First-principles data

1. ordered TiW₀.₅Mo₀.₅Cr (C2/m), in the Zr₂WCr₂Mo lattice: r2SCAN mean distance to the nearest neighbour 2.734 Å, mean distance from the Ti site to its 16 nearest neighbours 3.090 Å